Q: What does DFT (r2SCAN) give for MgAl$_2$Si$_6$O$_{16}$ (space group #1)?
A: The computed electronic band gap is 5.46 eV.

Task: estimate the hybrid DFT (HSE06) result for Tl$_3$MnBr$_5$ (space group #140).
Answer: computed electronic band gap 3.57 eV

Task: estimate the hybrid DFT (HSE06) result for RbNaTcCl$_6$ (space group #163).
Answer: computed electronic band gap 3.38 eV

Task: estimate the hybrid DFT (HSE06) result for MnAl$_2$Te$_4$ (space group #111).
Answer: computed electronic band gap 1.87 eV

Task: estimate the hybrid DFT (HSE06) result for Li$_3$YS$_3$ (space group #148).
Answer: computed electronic band gap 3.98 eV

Q: What does hybrid DFT (HSE06) give for CaMg$_{14}$CrO$_{16}$ (space group #47)?
A: The computed electronic band gap is 2.10 eV.

Task: estimate the hybrid DFT (HSE06) result for Ag$_3$OsCl$_8$ (space group #21).
Answer: computed electronic band gap 0.30 eV

Task: estimate the r2SCAN+rVV10 result for NaCuSc$_2$Cl$_8$ (space group #2).
Answer: computed electronic band gap 1.11 eV

Q: What does DFT (r2SCAN) give for RbLa$_2$NbO$_6$ (space group #12)?
A: The computed electronic band gap is 4.22 eV.

Task: estimate the hybrid DFT (HSE06) result for CoBPO$_4$(OH)$_2$ (space group #152).
Answer: computed electronic band gap 5.07 eV

Task: estimate the hybrid DFT (HSE06) result for C$_4$H$_3$CuI$_2$N$_2$ (space group #14).
Answer: computed electronic band gap 1.88 eV

Task: estimate the hybrid DFT (HSE06) result for SrMn$_2$O$_4$ (space group #57).
Answer: computed electronic band gap 4.01 eV

Q: What does hybrid DFT (HSE06) give for Ra$_2$CuCl$_6$ (space group #14)?
A: The computed electronic band gap is 2.91 eV.

Q: What does hybrid DFT (HSE06) give for MgSn$_2$Te$_4$ (space group #12)?
A: The computed electronic band gap is 0.25 eV.

Q: What does hybrid DFT (HSE06) give for Na2Sn(PO4)2 (space group P-3)?
A: The computed electronic band gap is 5.82 eV.

Q: What does hybrid DFT (HSE06) give for MgGaBi (space group #216)?
A: The computed electronic band gap is 0.41 eV.